amorphous W39Si23N38 with one W atom replaced by B, unweighted average over sites
functional: RPBE on r²SCAN geometries
remark: not checked against measurements; a learned potential made the glass; sites were chosen for an easy hop of the host's atom
Em (hop into adjacent W vacancy): 1.14 eV